Task: estimate the HSE06 result for HfNBr in Pmmn.
Answer: calculated band gap 3.2 eV

Task: estimate the r2SCAN, from the optical spectrum result for MoS4 in R-3.
Answer: ω_p,intra 1.90 eV

Q: What does r2SCAN+rVV10 give for BaCS3 in R3m?
A: The E_form is -0.9 eV atom⁻¹.

Q: What does r2SCAN give for NaLaMgH6 in P3m1?
A: The crystal density is 3.29 g cm⁻³, the formation energy ΔE_cp relative to the most competing phases is 30 meV per atom and the cohesive energy E_c is 2.74 eV atom⁻¹.

Task: estimate the PBEsol result for Li3Mg2Pd3Ge3 in P3m1 (wavelength: 532, thickness: 10).
Answer: reflectance difference between polarizations at 532 nm 8 points

Q: What does r2SCAN give for ordered CuTe0.5Se0.5 in P-4m2?
A: The E_form is -0.1 eV atom⁻¹.

Q: What does HSE06 give for LiGeON in Pnma?
A: The calculated band gap is 4.7 eV.

Task: estimate the r2SCAN result for SrLa2Ta2N6 in I4/mmm.
Answer: net magnetization 0.0 Bohr magnetons per atom

Q: What does r2SCAN give for ZrBeSi in P63/mmc?
A: The crystal density is 4.90 g cm⁻³ and the D(E_F) is 0.12 per eV per atom.
Measurements on ZrBeSi (P63/mmc) find a density of 4.95 g/cm³ (filled NiAs type, X-ray diffraction).

Q: What does r2SCAN give for Th2(CN2)N2 in Cmce?
A: The static ε_r is 24.

Q: What does r2SCAN+rVV10 give for MnH3AsO6 in P1?
A: The crystal density is 3.97 g cm⁻³, the formation energy ΔE_cp relative to the most competing phases is 19 meV per atom and the cohesive energy E_c is 4.18 eV atom⁻¹.

Task: estimate the PBEsol, harmonic result for TiTaB4 in Immm.
Answer: lowest Γ-point optical phonon frequency (PBEsol, negative if imaginary) 244 1/cm, GGA-PBEsol frequency of the top Gamma-point phonon excluding the LO shift 880 1/cm, PBEsol frequency of the softest cell-doubling mode (negative values denote imaginary modes) 138 1/cm, largest imaginary phonon frequency from PBEsol (shown as negative, 0 if none) 0 1/cm, maximum lattice vibrational frequency at the PBEsol level 880 1/cm and mean vibrational frequency calculated with the PBEsol functional 516 1/cm